crystal; system; functional; remark; result
amorphous Ta2O5 with 4.7 OH per nm²; reaction O-H* + TiCl4 → O-TiCl3* + HCl (first ligand exchange), 1.27 nm² cell; HSE06-D3(BJ)//r2SCAN+rVV10; "r2SCAN+rVV10 missed its lab check on barriers; a lower path may exist; one patch of a glass that a learned potential made"; "E_a (relative to the adsorbed state) 0.64 eV; saddle-point energy relative to the separated reactants -0.75 eV; barrier for the back reaction of the adsorbed products 0.61 eV; E_a,overall incl. desorption (largest energy increase from any state to a later one) 0.64 eV"
reduced-density amorphous InGaZnO4 (ρ = 4.75 g cm⁻³); "O atom (neighbours Ga at 1.80 Å (which has 4 O), Ga at 1.92 Å (4 O), In at 2.24 Å (4 O); 1.96 Å from the defect) at an O vacancy (charge +1; the missing O was bonded to 1 In and 2 Ga; nearest metals In at 1.7 Å, Ga at 1.8 Å, Ga at 2.3 Å, Ga at 3.2 Å and Ga at 3.6 Å)"; r²SCAN; "a learned potential made the glass; this form is never the stable one in HSE06"; "N_s↑ − N_s↓ in the atom's PAW sphere 0.006 electrons; atomic p spin population (PAW sphere) 0.040 electrons"
a-HfO2 with OH coverage of 6.7 nm⁻²; "N atom (in C8H25HfN4; bonded to H, 2 C and Hf; donating an H bond to O) of reacted Hf(NMe2)4 (turned into C8H25HfN4 (with H from the slab, on Hf and O)), surface coverage 0.84 nm⁻²"; r2SCAN ΔSCF on r2SCAN+rVV10 geometries; "not checked against measurements; one small patch, and a learned potential made the glass; other products may be lower"; "N 1s binding energy shift relative to N bonded to 2 C and one Hf in gas-phase TDMAH 1.45 eV; initial-state contribution to the N 1s core-level shift relative to N bonded to 2 C and Hf in gas-phase Hf(NMe2)4 1.87 eV; final-state (FS) term of the N 1s CLS vs. N coordinated by 2 C and Hf in a free TDMAH molecule -0.42 eV"
methylated amorphous SiO2 with 2.8 Si-CH3/nm² and 1.4 OH/nm² (model of SiOCH); "MoO2Cl2 adsorbed on a full inhibitor layer of (dimethylamino)trimethylsilane (bound by SiMe3(NMe2) + H* → SiC3H9* + C2H7N; 0.7 per nm²), surface cell area 1.45 nm²"; rev-vdW-DF2//r2SCAN+rVV10; "not checked against measurements; one patch of a glass that a learned potential made; the slab may have a lower form"; adsorption energy for molecular (undissociated) adsorption, negative if favorable -0.42 eV
Si(100)-(2×1) surface with every surface dimer terminated by one F per atom; etch step (*Si)2(*SiF)Si• + CCl4(g) → (*Si)2(*SiF)SiCl + CCl3(g) (the dangling bond taking Cl from CCl4), 1.18 nm² supercell; HSE06-D3(BJ)//r2SCAN+rVV10; "this method missed its lab check on barriers; no saddle was found; semilocal DFT tends to lower or remove radicals' barriers; the barrier from the intact adsorbed state is unknown"; E_a,overall (largest rise from any state to a later one, incl. desorption) 0.24 eV
bare Ru(0001); "C atom (bonded to 3 H and Hf; one of 2 alike) of intact adsorbed HfCp2Me2, coverage 0.99 per nm²"; r2SCAN ΔSCF on r2SCAN+rVV10 geometries; "not checked against measurements; at best metastable, as a reacted form is lower"; initial-state part of the C 1s shift (relative to C bonded to 3 H and Hf in gaseous HfCp2Me2, after adding the adsorbate-free surface's work function) 1.54 eV
bare NiSi(010), in the setting Pnma, whose b is the shortest axis; "F atom (in C4F6, which has no bond to the surface; bonded to C; F-C 1.30 Å; one of 2 alike) of reacted octafluorocyclobutane (split into C4F6 (with no bond to the surface) and 2 × F (on Si)), coverage 0.89 per nm²"; r2SCAN ΔSCF on r2SCAN+rVV10 geometries; "not checked against measurements; the thin slab distorts; the surface is metastable, as it has a lower form; other products may be lower; a charge-transfer final state, so the main line may lie higher"; "ΔBE(F 1s) vs. F bonded to C in C4F8(g) (adsorbate-free surface work function Φ added) -1.63 eV; final-state effect on the F 1s core-electron binding energy shift from F bonded to C in gaseous C4F8, with energy scales aligned by adding the adsorbate-free surface's work function -2.03 eV"